{"compound": "amorphous Zn0.7Sn0.18In0.12O1.24", "method": "r2SCAN+rVV10", "remark": "a learned potential made the glass", "Cahill-Pohl minimum thermal conductivity at 300 K [W/(m K)]": 0.95, "Cahill-Pohl minimum thermal conductivity at high temperature [W/(m K)]": 1.1, "longitudinal speed of sound [km/s]": 5.14, "transverse speed of sound [km/s]": 2.54}
{"compound": "amorphous Si60Mg40 oxide", "method": "r2SCAN+rVV10", "remark": "a learned potential made the glass; this method failed its lab check; its conductivities tend to be low", "Allen-Feldman thermal conductivity at 300 K [W/(m K)]": 1.02, "thermal diffusivity at 300 K [mm²/s]": 0.487}